Calculated properties

Calculations on the initial uptake of tricarbonyl(1,3-cyclohexadiene)ruthenium with no inhibitor on bare ruthenium(0001) versus amorphous SiO2, OH coverage 4.1 nm⁻² (partial pressure of the precursor: 10 Pa) with transition-state theory on r²SCAN+rVV10 (no better than guessing on published processes) (remark: this method missed its lab check on sticking probabilities; first steps on ideal surfaces, not a film's selectivity; one patch of a glass that a learned potential made; the limits are for a further step that takes 1 s or no time; the slab has a lower form; this approach missed its lab check on selectivity; uptake on Ru(0001) may be too high; uptake on SiO2 may be too low) yield a lower bound on the orders of magnitude by which uptake is faster on Ru(0001) than on SiO2 at 150 °C of 4.6, a lower bound on the orders of magnitude by which uptake is faster on Ru(0001) than on SiO2 at 250 °C of 4.8, a lower bound on the orders of magnitude by which uptake is faster on Ru(0001) than on SiO2 at 350 °C of 4.9, an upper limit of the log10 uptake-rate ratio Ru(0001)/SiO2 at 150 °C of 12.4, an upper limit of the log10 uptake-rate ratio Ru(0001)/SiO2 at 250 °C of 13.5 and an upper limit of the log10 uptake-rate ratio Ru(0001)/SiO2 at 350 °C of 12.0.